crystal	symmetry	functional	length of lattice vector a [Å]	lattice parameter b [Å]	cell parameter along the c axis [Å]	D_calc [g cm⁻³]	avg. NN distance rNN [Å]	average distance between Pd and its 8 nearest neighbours [Å]
Ti₅Pd	P2/m	DFT (PBEsol)	4.378	3.208	7.158	5.997	2.708	2.705